Calculations on K2NdErTe4 (#10) with r2SCAN+rVV10 yield an atomic volume of 36 Å3/atom.
Calculations on K2InGa3I6 (#12) with r2SCAN+rVV10 yield an atomic volume of 38 Å3/atom.